1. melt-quenched amorphous silicon-boron-carbon (5 at.% Si, 15 at.% B and 80 at.% C, 2.049 g/cm3): r2SCAN+rVV10 (remark: a learned potential made the glass) phonon heat capacity Cv(500 K) in the harmonic approximation 1.30 J g⁻¹ K⁻¹, phonon heat capacity Cv(600 K) in the harmonic approximation 1.45 J g⁻¹ K⁻¹